First-principles data

## K2NaH2F (space group Cmcm)
r2SCAN results
⟨ε<sub>∞</sub>⟩: 2.427
polarization-averaged long-wavelength refractive index: 1.558

## BiK<sub>2</sub>LiCl<sub>6</sub> (space group No. 146), constrained to the LiAg<sub>2</sub>BiCl<sub>6</sub> lattice
r2SCAN results
⟨ε<sub>∞</sub>⟩: 3.245
polarization-averaged long-wavelength refractive index: 1.801
optical birefringence (extraordinary minus ordinary): 0.015